DFT results

Calculations on Bi₂Li₂Na₂Sr (space group R3̄m) with G0W0@r²SCAN (with r²SCAN's spin-orbit coupling added) yield a computed least direct gap by G0W0 with spin-orbit coupling of 0.77 eV and a computed excess of the least direct gap over the band gap by G0W0 with spin-orbit coupling of 0.00 eV.